- GaN, Sn migration by the vacancy mechanism, wurtzite, on Ga's site, paired with a vacancy of Ga, charge -2: r2SCAN (remark: this method missed its lab check) migration barrier (within the (0 0 1) plane) 2.38 eV
- BeO, N interstitial migration, wurtzite, q = -1: r2SCAN (remark: this method missed its lab check) migration barrier (in all three dimensions) 1.69 eV
- Ge, Pt migration by the interstitial mechanism, diamond-cubic, charge 0: RPA+ on r²SCAN's orbitals migration barrier (in all three dimensions) 0.47 eV
- beta-ZrSi (Cmcm), Si vacancy diffusion, path: the easiest: r²SCAN on a learned potential's paths migration barrier 0.77 eV
- ZrO2, Li migration by the interstitial mechanism, monoclinic, charge +1: r2SCAN (remark: this method missed its lab check) migration barrier (within the (1 0 0) plane) 1.11 eV
- TiO2 (I41/amd), vacancy-mediated Al diffusion on the Ti sublattice, anatase, q = -5: r2SCAN (remark: The guest and the vacancy have formal charges of one sign, so they may repel, and be kept together only by the definition) migration barrier (within the (1 0 -1) plane) 2.32 eV, top of the highest hop in which the guest moves 2.32 eV, upper bound on the migration barrier (in all three dimensions) 2.63 eV
- pyrochlore Mn2Y2O7, O vacancy diffusion, ion charge: -2, path: the easiest: r²SCAN+U on a learned potential's paths migration barrier 0.96 eV
- Si3N4 (P63/m), Ar interstitial migration, β-phase, q = 0: r2SCAN migration barrier (along [0 0 1]) 0.05 eV